At the PBEsol level, a CsNaTe(100) slab (P4/nmm, no. 129) (film 13.1 angstroms in thickness) shows a specific surface energy of 0.29 J/m².

At the r2SCAN level, Cd3S5Zn2 (Imm2, no. 44) shows a mean atomic volume of 22.9 Å3/atom.

At the MACE-MPA-0 (machine-learned potential) level, the Zr_Sc defect (10-fold site) in RuSc2Zn4 (P4/nmm, no. 129) (1 of 8 replaced) shows a substitution energy E_sub of 0.25 eV.

According to r2SCAN50, N3WY (R3c, no. 161) has a calculated largest energy gap near the Fermi level of 5.175 eV and a calculated energy of the lowest unoccupied state relative to the highest occupied state of 5.175 eV.

At the LDA level, the Ga_Ge defect (site 2 of 4) in Ge4Sn3 (R-3m, no. 166) (1 of 24 replaced) shows a substitution energy E_sub of 0.13 eV.

According to PBEsol, an AgAu3(11-20) slab (P-6m2, no. 187) (film 5.7 angstroms in thickness) has an average DOS within approximately ±0.2 eV of the Fermi level of 0.358 states/eV per atom.

According to r2SCAN, AlCoCu5 (R3m, no. 160) has a unit cell dimension a of 2.575 Å, a lattice parameter c of 43.47 Å, a theoretical density of 8.057 g/cm^3, an average nearest-neighbor distance ⟨dNN⟩ of 2.541 Å and a shortest interatomic distance of 2.530 Å.

At the PBEsol+DMFT level, the Cr_Hf^{×} defect in Al6CrHf (P4/mmm, no. 123) (32-atom host supercell) shows a long-time d-shell moment in the paramagnet (maximum over sites) of 1.952 μB and a maximum equal-time d-shell moment of 2.675 μB.

According to HSE06, C substituting for Ge in Bi2Ge3O9 (P63/m) (1 in 6) has a lattice parameter c of 9.784 Å, an average bond length at the dopant site (4 nearest neighbors) of 1.396 Å and a relative change in volume per atom of -5.147 %.

According to HSE06, a HgMg2Se4Zn(100) slab (I-42m, no. 121) (film 5.9 angstroms in thickness) has an ionisation energy of 6.29 eV.

At the LDA level, the Ti_i^{×} defect in F7KTi2 (Cmmm, no. 65) (supercell size: 30 atoms, reference: pure elements) (remark: doubtful: it includes the strain energy of another functional's geometry) shows a defect formation energy of 2.46 eV.

According to HSE06, the (10-11) surface of Pd2NiGe4 (R-3m) (9.9 Å film) has an average DOS within approximately ±0.2 eV of the Fermi level of 0.328 states/eV per atom.

At the PET-OMat-S+D3(BJ) (machine-learned potential) level, Hg3SSe2 (Cmc21, no. 36) shows a mean atomic volume of 28.3 Å3/atom.

According to r2SCAN, As2Ga4InP3 (Imm2, no. 44) has a formation energy from the elements of -0.46 eV/atom.

According to PET-MAD-S 1.6 (machine-learned potential), Ge3SiTi2 (C2, no. 5) has a formation energy from the elements of -0.42 eV/atom.

At the PBEsol level, the La_Y defect (15-fold site) in Sb3Y5 (P63/mcm, no. 193) (1 of 20 replaced) shows an average DOS within approximately ±0.4 eV of the Fermi level of 0.795 states/eV per atom.

According to mTASK, the Vac_La^{×} defect (site 4 of 5) in AgAl3La12 (P4/mmm, no. 123) (32-atom host supercell) has an average DOS within approximately ±0.4 eV of the Fermi level of 0.958 states/eV per atom.

According to HSE06, a (11-20)-oriented film of AlBaHSn (≈11-Å-thick layer with the outermost H substituted by F, indices in the ordered crystal's lattice basis) has a calculated band gap of 0.84 eV.

At the r2SCAN+SOC level, the H_i^{×} defect in Pt12W (Im-3, no. 204) (26-atom host supercell) shows an average DOS within approximately ±0.4 eV of the Fermi level of 0.922 states/eV per atom.

At the PBEsol level, a Mo4Nb5(110) slab (I4/mmm, no. 139) (film 6.8 angstroms in thickness) shows a work function φ of 4.63 eV.

At the HSE06 level, the As_S defect (site 1 of 4) in Cu3S8Ta2Tl3 (P1, no. 1) (1 of 16 replaced) shows a unit cell dimension a of 5.609 Å, a b-axis length of 7.601 Å, a lattice parameter c of 10.58 Å, an average bond length at the dopant site (3 nearest neighbors) of 2.455 Å and a relative change in volume per atom of -0.259 %.

According to optB86b-vdW, the Va_Mo^{×} defect (site 3 of 3) in Mo5N8V3 (P-3m1, no. 164) (32-atom host supercell) has an average DOS within approximately ±0.4 eV of the Fermi level of 0.484 states/eV per atom.

At the r2SCAN level, an In3Zn2(100) slab (P4/mbm, no. 127) (film 14.4 angstroms in thickness) shows an average DOS within approximately ±0.2 eV of the Fermi level of 0.337 states/eV per atom.

According to r2SCAN, Cd2Hg3S3Se2 (Cm, no. 8) has a calculated band gap of 0.00 eV.